Simulation summary

DFT (PBE) gives TiVO4 (titanium vanadium oxide) (Pc, monoclinic) (+2.25% isotropic strain within the (001) plane) an a of 5.617 Å, a unit-cell parameter b of 4.714 Å, a c lattice constant of 5.410 Å, a crystal density of 4.187 g cm⁻³, an average nearest-neighbor distance of 1.847 Å and a shortest V–neighbor distance in the first coordination shell of 1.834 Å.